MACE-MPA-0 (machine-learned potential) gives TlSbSn2O6 in Amm2 a minimum optical phonon frequency ω_min at the Γ point (imaginary modes negative) of 52.85 1/cm.

r²SCAN+D3(BJ) predicts that t-Se has a minimum optical phonon frequency ω_min at the Γ point (imaginary modes negative) of 109.7 1/cm.